Computed values

| compound | system | theory | maximum W-C bond length within the adsorbate [Å] |
|---|---|---|---|
| W(CH3)6 adsorbed on Si-terminated tetragonal WSi2(112) precovered with 4.8 CH3 per nm² | 1.24 nm² cell | rev-vdW-DF2 | 2.19 |